Simulation summary

the reaction Ir(CH2CHCH2)* + H* → Ir* + CH3CHCH2* on Ir(111)
functional: harmonic transition-state theory on optB88-vdW//rev-vdW-DF2
remark: the same calculation in rev-vdW-DF2 missed its lab check on barriers; the saddle is only one stage's, and another may be higher; DFT didn't follow the whole path
lg(kf/s⁻¹) at 200 °C, site-normalised, unit coverages: -5.1
lg(kf/s⁻¹) at 300 °C, site-normalised, unit coverages: -2.2
lg(kf/s⁻¹) at 400 °C, site-normalised, unit coverages: -0.1
log₁₀(k_−1/s⁻¹), reverse step, per site with θ = 1 for each reacting adsorbate, T = 300 °C: 6.8

H-transfer step from adsorbed CHICO to the Ru(0001) surface, CHICO* → CICO* + H*
functional: harmonic transition-state theory on optB88-vdW//rev-vdW-DF2
remark: the same calculation in rev-vdW-DF2 missed its lab check on barriers; probably too high; only an estimate, as no saddle converged; further bonds break past the saddle
log10 k_fwd (s⁻¹) at 200 °C: -19.9
log10 k_fwd (s⁻¹) at 300 °C: -13.8
log10 k_fwd (s⁻¹) at 400 °C: -9.6
log10 of the fraction of gas-phase collisions with the surface that lead to reaction at 300 °C: -5.0

CF3C(O)CC(CF)O(ads) → CC(O)CC(CF3)O(ads) + F(ads) on Al-terminated θ-phase CuAl2(001)
functional: harmonic transition-state theory on RPBE//rev-vdW-DF2
remark: the surface itself rearranges
log10 k_fwd (s⁻¹) at 200 °C: 10.3
log10 k_fwd (s⁻¹) at 300 °C: 10.8
log10 k_fwd (s⁻¹) at 400 °C: 11.2
log₁₀(k_−1/s⁻¹), reverse step, per site with θ = 1 for each reacting adsorbate, T = 300 °C: -7.3

the reaction SiH2I2* → SiH2I* + I* on Si-terminated PtSi(011) (axes b < a < c)
functional: harmonic transition-state theory on r2SCAN+rVV10//rev-vdW-DF2
remark: the same calculation in rev-vdW-DF2 missed its lab check on barriers
log10 k_fwd (s⁻¹) at 200 °C: 12.0
log10 k_fwd (s⁻¹) at 300 °C: 12.1
log10 k_fwd (s⁻¹) at 400 °C: 12.2
log₁₀(k_−1/s⁻¹), reverse step, per site with θ = 1 for each reacting adsorbate, T = 300 °C: -3.0
log10 of the fraction of gas-phase collisions with the surface that lead to reaction at 300 °C: -0.1

H-transfer step from adsorbed CH2C(O)O to the Mo(110) surface, CH2C(O)O* → CHC(O)O* + H*
functional: harmonic transition-state theory on r2SCAN+rVV10//rev-vdW-DF2
remark: the same calculation in rev-vdW-DF2 missed its lab check on barriers
log10 k_fwd (s⁻¹) at 200 °C: 2.8
log10 k_fwd (s⁻¹) at 300 °C: 4.8
log10 k_fwd (s⁻¹) at 400 °C: 6.2
log₁₀(k_−1/s⁻¹), reverse step, per site with θ = 1 for each reacting adsorbate, T = 300 °C: 3.3

*Al(C2H5)3Br → *Al(C2H5)2Br + *C2H5 on the Al-terminated (110) facet of Al3Ti
functional: harmonic transition-state theory on rev-vdW-DF2
remark: this method missed its lab check on barriers; only an estimate, as no saddle converged; a reactant or product has no intact minimum
log10 k_fwd (s⁻¹) at 200 °C: 9.2
log10 k_fwd (s⁻¹) at 300 °C: 9.8
log10 k_fwd (s⁻¹) at 400 °C: 10.3

*Al(C2H5)3Cl + *ScCl2 → *Al(C2H5)2Cl + *Sc(C2H5)Cl2 on the mixed Al/Sc-terminated Al3Sc(111) surface
functional: harmonic transition-state theory on r2SCAN+rVV10//rev-vdW-DF2
remark: the same calculation in rev-vdW-DF2 missed its lab check on barriers; the saddle is only one stage's, and another may be higher; DFT didn't follow the whole path
lg(kf/s⁻¹) at 200 °C, site-normalised, unit coverages: 10.0
lg(kf/s⁻¹) at 300 °C, site-normalised, unit coverages: 10.4
lg(kf/s⁻¹) at 400 °C, site-normalised, unit coverages: 10.7
log₁₀(k_−1/s⁻¹), reverse step, per site with θ = 1 for each reacting adsorbate, T = 300 °C: 2.7

SiF2_ads → SiF_ads + F_ads on silicon-terminated NbSi2(10-12)
functional: harmonic transition-state theory on rev-vdW-DF2
remark: this method missed its lab check on barriers
log10 k_fwd (s⁻¹) at 200 °C: 7.5
log10 k_fwd (s⁻¹) at 300 °C: 8.3
log10 k_fwd (s⁻¹) at 400 °C: 8.9
log₁₀(k_−1/s⁻¹), reverse step, per site with θ = 1 for each reacting adsorbate, T = 300 °C: 6.6
log10 of the fraction of gas-phase collisions with the surface that lead to reaction at 300 °C: 0.0

CH3OH_ads → CH2OH_ads + H_ads on silicon-terminated Mo3Si(110)
functional: harmonic transition-state theory on rev-vdW-DF2
remark: this method missed its lab check on barriers; the barrier may be too low, as DFT didn't follow the whole path
log10 k_fwd (s⁻¹) at 200 °C: 0.0
log10 k_fwd (s⁻¹) at 300 °C: 2.2
log10 k_fwd (s⁻¹) at 400 °C: 3.8
log₁₀(k_−1/s⁻¹), reverse step, per site with θ = 1 for each reacting adsorbate, T = 300 °C: 5.2
log10 of the fraction of gas-phase collisions with the surface that lead to reaction at 300 °C: -8.2

the reaction AlH2* → AlH* + H* on Rh(111)
functional: harmonic transition-state theory on RPBE//rev-vdW-DF2
remark: a bond is so stretched that an adsorbate may be little more than its pieces
log10 k_fwd (s⁻¹) at 200 °C: 12.9
log10 k_fwd (s⁻¹) at 300 °C: 13.0
log10 k_fwd (s⁻¹) at 400 °C: 13.0

reaction Ir(EtCp)(cod)* → Ir(cyclo[CCH2CH2CHCHCH2CH2CH])(EtCp)* + H* on Si-terminated IrSi(011) (axes b < a < c), cod: 1,5-cyclooctadiene
functional: harmonic transition-state theory on RPBE//rev-vdW-DF2
remark: the barrier may be too low, as DFT didn't follow the whole path; the barrier may be far too high, as the path may not begin at the reactant's lowest pose; the reactant is unbound in this method, so this means little
log10 k_fwd (s⁻¹) at 200 °C: 12.8
log10 k_fwd (s⁻¹) at 300 °C: 12.8
log10 k_fwd (s⁻¹) at 400 °C: 12.8

reaction Rh(CH2CHCH2)* → Rh* + CH2CHCH2* on Si-terminated MnP-type RhSi(011) (axes b < a < c)
functional: harmonic transition-state theory on optB88-vdW//rev-vdW-DF2
remark: the same calculation in rev-vdW-DF2 missed its lab check on barriers; no saddle was found on the path
log10 k_fwd (s⁻¹) at 200 °C: 2.4
log10 k_fwd (s⁻¹) at 300 °C: 4.2
log10 k_fwd (s⁻¹) at 400 °C: 5.5
log₁₀(k_−1/s⁻¹), reverse step, per site with θ = 1 for each reacting adsorbate, T = 300 °C: 10.5

COOH* → CO* + OH* on Al/Ni-terminated NiAl(110)
functional: harmonic transition-state theory on RPBE//rev-vdW-DF2
log10 k_fwd (s⁻¹) at 200 °C: 7.6
log10 k_fwd (s⁻¹) at 300 °C: 8.5
log10 k_fwd (s⁻¹) at 400 °C: 9.2
log₁₀(k_−1/s⁻¹), reverse step, per site with θ = 1 for each reacting adsorbate, T = 300 °C: 1.1

cyclo[CH(SiH2)CHCHCHCH]_ads → cyclo[CH(SiH)CHCHCHCH]_ads + H_ads at the Co/Si-terminated CoSi2(110) surface
functional: harmonic transition-state theory on r2SCAN+rVV10//rev-vdW-DF2
remark: the same calculation in rev-vdW-DF2 missed its lab check on barriers; the saddle has no imaginary mode on a rigid slab
log10 k_fwd (s⁻¹) at 200 °C: 10.9
log10 k_fwd (s⁻¹) at 300 °C: 11.3
log10 k_fwd (s⁻¹) at 400 °C: 11.5
log₁₀(k_−1/s⁻¹), reverse step, per site with θ = 1 for each reacting adsorbate, T = 300 °C: 10.6

surface reaction CH3NH_ads → CH3_ads + NH_ads over Cu(111)
functional: harmonic transition-state theory on rev-vdW-DF2
remark: this method missed its lab check on barriers
log10 k_fwd (s⁻¹) at 200 °C: -3.9
log10 k_fwd (s⁻¹) at 300 °C: -1.0
log10 k_fwd (s⁻¹) at 400 °C: 1.2
log₁₀(k_−1/s⁻¹), reverse step, per site with θ = 1 for each reacting adsorbate, T = 300 °C: 2.3

reaction HI* + O* → OH* + I* on Al-terminated γ-TiAl(110)
functional: harmonic transition-state theory on RPBE//rev-vdW-DF2
lg(kf/s⁻¹) at 200 °C, site-normalised, unit coverages: 10.5
lg(kf/s⁻¹) at 300 °C, site-normalised, unit coverages: 10.7
lg(kf/s⁻¹) at 400 °C, site-normalised, unit coverages: 10.9

H-transfer step from adsorbed CH2NH2 to the Ni(111) surface, CH2NH2* → CHNH2* + H*
functional: harmonic transition-state theory on r2SCAN+rVV10//rev-vdW-DF2
remark: the same calculation in rev-vdW-DF2 missed its lab check on barriers
log10 k_fwd (s⁻¹) at 200 °C: 8.5
log10 k_fwd (s⁻¹) at 300 °C: 9.2
log10 k_fwd (s⁻¹) at 400 °C: 9.8
log₁₀(k_−1/s⁻¹), reverse step, per site with θ = 1 for each reacting adsorbate, T = 300 °C: 8.0

reaction SiClI* → SiI* + Cl* on Si-terminated ZrSi2(021) (axes c < a < b)
functional: harmonic transition-state theory on rev-vdW-DF2
remark: this method missed its lab check on barriers; the saddle is mainly another motion than the bond's breaking
log10 k_fwd (s⁻¹) at 200 °C: 9.9
log10 k_fwd (s⁻¹) at 300 °C: 10.3
log10 k_fwd (s⁻¹) at 400 °C: 10.6
log₁₀(k_−1/s⁻¹), reverse step, per site with θ = 1 for each reacting adsorbate, T = 300 °C: 2.9

the reaction CH3C(CH2)NC* → CH3C(CH)NC* + H* on Ni/Si-terminated NiSi(111)
functional: harmonic transition-state theory on rev-vdW-DF2
remark: this method missed its lab check on barriers; the surface itself rearranges; the barrier may be far too high, as the path may not begin at the reactant's lowest pose
log10 k_fwd (s⁻¹) at 200 °C: -0.4
log10 k_fwd (s⁻¹) at 300 °C: 2.0
log10 k_fwd (s⁻¹) at 400 °C: 3.8
log₁₀(k_−1/s⁻¹), reverse step, per site with θ = 1 for each reacting adsorbate, T = 300 °C: 1.8

*Ni(CH2CHCH2)(CH2CCH2) → *Ni(CH2CHCH2) + *CH2CCH2 on the Si-terminated (111) facet of NiSi2
functional: harmonic transition-state theory on rev-vdW-DF2
remark: this method missed its lab check on barriers
log10 k_fwd (s⁻¹) at 200 °C: 6.4
log10 k_fwd (s⁻¹) at 300 °C: 7.6
log10 k_fwd (s⁻¹) at 400 °C: 8.4
log₁₀(k_−1/s⁻¹), reverse step, per site with θ = 1 for each reacting adsorbate, T = 300 °C: 2.3

reaction SiBr* + H* → HBr* + Si* on Si-terminated C54-TiSi2(111)
functional: harmonic transition-state theory on optB88-vdW//rev-vdW-DF2
remark: the same calculation in rev-vdW-DF2 missed its lab check on barriers; only an estimate, as no saddle converged
lg(kf/s⁻¹) at 200 °C, site-normalised, unit coverages: -1.6
lg(kf/s⁻¹) at 300 °C, site-normalised, unit coverages: 1.1
lg(kf/s⁻¹) at 400 °C, site-normalised, unit coverages: 3.0

Ir(C2H4)F5* → IrF5* + C2H4* on Al/Ir-terminated IrAl(110)
functional: harmonic transition-state theory on rev-vdW-DF2
remark: this method missed its lab check on barriers; only an estimate, as no saddle converged
log10 k_fwd (s⁻¹) at 200 °C: 10.6
log10 k_fwd (s⁻¹) at 300 °C: 11.3
log10 k_fwd (s⁻¹) at 400 °C: 11.8
log₁₀(k_−1/s⁻¹), reverse step, per site with θ = 1 for each reacting adsorbate, T = 300 °C: 1.0

reaction Co(acac)3* + H* → Co(acac)2* + Hacac* on Co/Si-terminated CoSi(100), Hacac: acetylacetone (enol), acac: acetylacetonate
functional: harmonic transition-state theory on optB88-vdW//rev-vdW-DF2
remark: the same calculation in rev-vdW-DF2 missed its lab check on barriers; the saddle is only one stage's, and another may be higher; DFT didn't follow the whole path
lg(kf/s⁻¹) at 200 °C, site-normalised, unit coverages: 3.0
lg(kf/s⁻¹) at 300 °C, site-normalised, unit coverages: 4.8
lg(kf/s⁻¹) at 400 °C, site-normalised, unit coverages: 6.0
log₁₀(k_−1/s⁻¹), reverse step, per site with θ = 1 for each reacting adsorbate, T = 300 °C: -6.0

reaction Mo((CH3)3CN)2(N(CH3)2)2* → Mo((CH3)3CN)2(N(CH3)2)* + N(CH3)2* on Si-terminated hexagonal MoSi2(10-11)
functional: harmonic transition-state theory on optB88-vdW//rev-vdW-DF2
remark: the same calculation in rev-vdW-DF2 missed its lab check on barriers
log10 k_fwd (s⁻¹) at 200 °C: 12.4
log10 k_fwd (s⁻¹) at 300 °C: 12.5
log10 k_fwd (s⁻¹) at 400 °C: 12.6
log₁₀(k_−1/s⁻¹), reverse step, per site with θ = 1 for each reacting adsorbate, T = 300 °C: -2.5
log10 of the fraction of gas-phase collisions with the surface that lead to reaction at 300 °C: 0.0